{"formula": "TiMnH (101)", "sg": "P4/mmm", "xc": "DFT (r2SCAN)", "surface energy [J/m²]": 1.82}
{"formula": "Y2CoN2", "sg": "I4/mmm", "case": "(001) surface", "xc": "DFT (PBEsol)", "surface energy [J/m²]": 1.58}
{"formula": "arsenic(III) telluride (As₂Te₃)", "sg": "P2₁/c", "case": "(010) facet", "xc": "r2SCAN+D4", "surface energy [J/m²]": 0.17}
{"formula": "Nb₂Fe (211)", "sg": "I4/mmm", "xc": "DFT (r2SCAN)", "surface energy [J/m²]": 2.69}
{"formula": "ScNiAl₂ (010)", "sg": "Cmcm", "case": "NSP calculation", "xc": "DFT (r2SCAN)", "surface energy [J/m²]": 1.64}
{"formula": "CuAl2-type iron distannide (110)", "xc": "DFT (r2SCAN)", "surface energy [J/m²]": 0.78}
{"formula": "cubic Hf3N4", "sg": "I-43d", "case": "(211) surface", "xc": "DFT (r2SCAN)", "remark": "may be polar", "surface energy [J/m²]": 2.21}
{"formula": "SrLa2Te4", "sg": "I-42d", "case": "(321) surface", "xc": "DFT (r2SCAN)", "surface energy [J/m²]": 0.50}
{"formula": "Y2Rh3AuHg2", "sg": "Pmmm", "case": "(100) surface", "xc": "r2SCAN+rVV10", "surface energy [J/m²]": 1.66}
{"formula": "Mn₅Si₃C (213̄2)", "sg": "P6₃/mcm", "xc": "DFT (r2SCAN)", "surface energy [J/m²]": 1.77}
{"formula": "MgIn₂Sn₂Sb₂ (011̄2)", "sg": "R3̄m", "xc": "DFT (r2SCAN)", "surface energy [J/m²]": 0.48}
{"formula": "CuAl₂PN₄ (110)", "sg": "Pc", "xc": "DFT (r2SCAN)", "remark": "may be polar", "surface energy [J/m²]": 2.15}